cubic Hg₂Sn₁₇(311) surface [Fd3̄m] was studied in r2SCAN+rVV10 (remark: may be polar), where its E_surf equals 0.69 J m⁻².

Within DFT (r2SCAN), GdB3O6 [R3c] is found to have a volumetric mass density of 4.20 g/cm^3 and an atomisation energy per atom of 6.83 eV atom⁻¹.

rhombohedral Si₂O(O₂)₃ [R3̄m] was studied in HSE06, on the structure from r2SCAN, where its high-frequency dielectric constant (HSE06) equals 1.98.

Within DFT (r2SCAN), A15 Mo₃Ir(111) surface is found to have an E_vac − EF of 4.27 eV.

Ta5S8 [P63/mmc] was studied in DFT (r2SCAN), where its atomic volume equals 18.4 Å³/atom.

BeSiP2 [Pmc21] was studied in DFT (r2SCAN), where its modulus of elasticity in shear equals 75 GPa and its Young's modulus (Y) equals 180 GPa.

orthorhombic La₂Al₂TeSe₅ [Amm2] was studied in r2SCAN+D4, where its compression modulus equals 71 GPa.

Sr5Bi3O12 [P-1] was studied in DFT (r2SCAN), where its modulus of elasticity in shear equals 54 GPa and its Young's modulus (Y) equals 140 GPa.

Within DFT (r2SCAN), rhombohedral AgHg₃Ti₃NbO₁₂ [R3̄] is found to have a compression modulus of 158 GPa.

Within Boltzmann equation in r2SCAN, cubic LiZrNiIn [F4̄3m] (temperature: 300) is found to have a BTE-calculated mean phonon thermal conductivity κph at room temperature using the r²SCAN functional of 14.19 W/(m K), a smallest principal value of the lattice thermal conductivity tensor at room temperature from the Boltzmann transport equation with r²SCAN of 14.19 W/(m K), a r2SCAN Boltzmann-transport lattice thermal conductivity anisotropy (highest/lowest direction) at room temperature of 1.00, a mean relative phonon linewidth at room temperature (BTE, r2SCAN) of 0.30 % and a r2SCAN BTE coherent share of κ_lat at room temperature of 1.04 %.

Within DFT (r2SCAN), orthorhombic VMn₂Co₃Ge₃(102) surface [Amm2] is found to have an E_surf of 1.61 J m⁻².

hexagonal YAlSi(112̄2) surface [P6̄m2] was studied in DFT (r2SCAN), where its E_surf equals 1.12 J m⁻².